Computed values

compound & space group & system & theory & remark & result \\
\hline
ScInGa2N4 & C2/m & neutral Ga vacancy, 32-atom cell & r²SCAN-L & doubtful: the moment doesn't fit the electron count, so bands are partly filled on this k-mesh & calculated largest energy gap near the Fermi level 1.709 eV; calculated highest occupied to lowest unoccupied eigenvalue gap 0.000 eV \\
ordered Hf$_{0.2}$Zr$_{0.2}$Ti$_{0.6}$N & No. 107 & neutral Ti antisite on the Hf site (TiHf), 50-atom cell, from the pure elements & SG4 & doubtful: it includes the strain energy of another functional's geometry & ΔE$_f$ 0.27 eV \\